RS-DDH gives AlBN2 (space group Pmc21) a calculated direct band gap of 6.489 eV. r2SCAN meta-GGA gives SrSnSO6 (space group P312) a cell volume per atom of 13 Å3/atom. TPSS predicts that NaLiHgF6 (space group P312) has a DOS within ~0.2 eV of E_F of 1.108 states/eV per atom. GGA-PBEsol predicts that LaRhP (space group I41md) (ε_[110] = -1.6%, uniaxial) (remark: without LO-TO splitting) has an ω_max(Γ) of 337 1/cm. optB88-vdW predicts that hexagonal OsB has an ab-plane ρ × λ of 8.684 10⁻¹⁶ Ω m² and a ρλ figure of merit for c-axis transport of 15.49 10⁻¹⁶ Ω m². r2SCAN meta-GGA gives BaCu2GeS4 (space group P3121) (biaxially strained by -0.8% in the (0001) plane) an energy difference ΔE with respect to the unstrained lattice of 0.990 meV atom⁻¹ and a direction-averaged in-plane stress σ_ip (positive for tension) of -0.940 GPa. r2SCAN meta-GGA predicts that SrZnC2O6 (space group R-3) (biaxially strained by -0.75% in the (10-10) plane) has a lowest optical phonon frequency at Γ (imaginary shown as negative) of 74.09 1/cm, an average high-frequency dielectric constant of 2.853 and a directionally averaged long-wavelength refractive index of 1.689. DFT-LDA predicts that Zn2Sn2Bi3As (space group C2) has a lowest optical phonon frequency at Γ (imaginary shown as negative) of 35.37 1/cm.